Simulation summary

Au(111) on an Ag3Sn(100) substrate / r2SCAN+rVV10 / W_sep: 2.32 J/m^2 / smallest cross-interface atomic separation: 2.84 Å / work function difference (Au minus Ag3Sn): 0.507 eV
hexagonal BN(0001) on a SrAu2O4(110) substrate / r2SCAN+rVV10 / W_sep: 0.489 J/m^2 / smallest cross-interface atomic separation: 1.50 Å / interfacial dipole energy: -0.0162 eV
tetragonal Sc2Mg2Pt in I4/mmm / DFT-r2SCAN / ρ_calc: 5.26 g/cc / energy above the convex hull of competing phases: 66 meV per atom / energy of cohesion: 3.99 eV/atom / total DOS at the Fermi energy: 0.46 per eV per atom
InP(110) on a Sr2PdO3(001) substrate / r2SCAN+rVV10 / W_sep: 0.637 J/m^2 / smallest cross-interface atomic separation: 2.26 Å / interfacial dipole energy: 2.34 eV